First-principles data

## Ba3 Bi1 Cl3 Sb2 Sr3 [Cm]
DFT-LDA results
hole mass (harmonic mean over directions): 0.452 m_e

## Al1 Se8 V4 [F-43m], titanium incorporated on the vanadium sublattice, 1 in 8
r2SCAN meta-GGA results
lattice constant a: 10.29 Å
mean distance from the doped site to its 9 nearest neighbours: 2.795 Å

## Ge1 Ni1 Pd1 [P4/nmm], aluminum incorporated on the palladium sublattice, 1 in 8
DFT (PBEsol) results
density of states within about 0.4 eV of the Fermi level: 0.390 states/eV per atom

## Ag2CuSn [Pmmn]
DFT (PBEsol) results
volume: 16.8 Å³ per atom

## Bi1 I2 La1 O2 [P4mm]
sX-LDA results
onset of strong absorption (10 per μm): 3.582 eV
reflectance at 589 nm: 19.83 %
refractive index at 589 nm: 2.606
extinction coefficient at 589 nm: 0.000
refractive index at 193 nm: 1.602
extinction coefficient at 193 nm: 1.568

## Y8P3S4 [C2/m], neutral P vacancy (site 1 of 2), 30-atom cell, from the pure elements
DFT-LDA results
remark: doubtful: it includes the strain energy of another functional's geometry
formation energy: 4.21 eV

## CsSbF4 (cesium tetrafluoroantimonate(III)) [C2], (100) slab, 15.1 Å film
DFT-LDA results
surface energy: 0.21 J/m²

## CuAl2AsSe2 [I-4m2], (100) surface, 9.9 Å film
rev-vdW-DF2 results
work function: 4.70 eV

## ZrCl (zirconium monochloride) [P-3m1]
DFT-LDA results
density of states within about 0.2 eV of the Fermi level: 0.563 states/eV per atom
mean Fermi velocity: 2.385 10⁵ m/s

## B1 Mg2 Ni3 [R-3m], platinum incorporated on the nickel sublattice, 1 in 12
r2SCAN meta-GGA results
density of states within about 0.4 eV of the Fermi level: 0.429 states/eV per atom

## Mn2B [Fddd], (010) surface, 3.5 Å film
HSE06 hybrid DFT results
density of states within about 0.2 eV of the Fermi level: 0.303 states/eV per atom
spin polarisation near the Fermi level: -19.17 %
largest spin moment on one atom: 3.735 μB

## B20 cobalt monosilicide [P2_13], manganese incorporated on the silicon sublattice, 1 in 16
r2SCAN meta-GGA results
net spin moment of the cell: 7.093 μB
largest spin moment on one atom: 3.631 μB

## S4 Sc1 Ta1 [P2/m], isolated sheet, 1 layer
HSE06+D3 results
electron affinity: 5.82 eV

## Co1 Ga3 Ti2 [P6_3/mmc]
r2SCAN meta-GGA results
lattice constant a: 5.041 Å
lattice constant c: 7.832 Å
density: 7.011 g/cm³
mean distance to the nearest neighbour: 2.580 Å
shortest distance between two atoms: 2.450 Å

## La2Ni3GaGe4 [P-4m2], neutral Ga-on-La antisite, 30-atom cell, from the pure elements
r2SCAN meta-GGA results
formation energy: 3.85 eV

## CdHg4SeTe4 [Imm2], (010) surface, 9.1 Å film
r2SCAN meta-GGA results
computed smallest direct gap: 0.918 eV

## wolframite-type iron(II) molybdate [P2/c]
DFT-LDA results
density of states within about 0.4 eV of the Fermi level: 0.511 states/eV per atom
spin polarisation near the Fermi level: -98.29 %
largest spin moment on one atom: 3.744 μB

## HfTiZr2Co2Si4 [C222]
HSE06 hybrid DFT results
formation energy: -0.58 eV per atom

## Al3 Cr1 Ge2 La3 [P-62m]
DFT (PBEsol) results
lowest optical phonon at the zone centre (negative if imaginary): 99.23 cm⁻¹

## C2 Ga1 Zr4 [Cmcm], hafnium incorporated on the zirconium sublattice (4-fold site), 1 in 24
DFT (PBEsol) results
substitution energy: 0.09 eV

## Al3 As3 In1 P1 [Pmm2], gallium incorporated on the aluminum sublattice (site 3 of 3), 1 in 12
r²SCAN+D3(BJ)-ATM results
substitution energy: 0.41 eV

## Au3 O6 Sc1 [P-1], lead incorporated on the gold sublattice (site 2 of 3), 4.76% Pb
HSE06 hybrid DFT results
computed gap between filled and empty levels: 1.192 eV
net spin moment of the cell: 1 μB
largest spin moment on one atom: 0.153 μB

## Mg1 Pb3 Se5 Sn1 [Cm]
SCAN+rVV10 results
remark: doubtful: it includes the strain energy of another functional's geometry
formation energy: -0.67 eV per atom

## HfZrO4 (HZO) [Pc], (010) slab, 15.1 Å film
r2SCAN meta-GGA results
computed band gap: 3.96 eV